Computed values

Compound	Space group	Method	Width of the hyperbolic region [eV]	Average imaginary part of the interband relative permittivity (800–2500 nm)
LaSe4Sr2Y	P2/m	r2SCAN+rVV10	0.00	3.3
Y2Rh4Ga3Ge	P-4m2	DFT (r2SCAN)	0.00	39
PdY2Zn7	P-4m2	DFT (r2SCAN)	0.00	40
NiRuScY	P4mm	DFT (r2SCAN)	0.00	48
NbNi2Ru	P4/mmm	DFT (r2SCAN)	0.00	47
Pd5Sr2Zn5	Pmmm	DFT (r2SCAN)	0.00	37
Ge2LaPdRu	I-4m2	DFT (r2SCAN)	0.00	25
Ga6PdPt2	P-3m1	DFT (r2SCAN)	0.00	22
B2PrRu3	P6/mmm	DFT (r2SCAN)	0.00	46
LaAg2Ga2	P4/nmm	DFT (r2SCAN)	0.00	32
GaInLaMg2	I4mm	DFT (r2SCAN)	0.00	40
CrTiV	Imma	DFT (r2SCAN)	0.00	48